HfFe2P2 (Pnma) by r2SCAN -> modulus of elasticity in shear 147 GPa, Young's modulus 362 GPa
YRhPt<sub>2</sub> (P4/mmm) by r2SCAN -> modulus of elasticity in shear 83 GPa, Young's modulus 216 GPa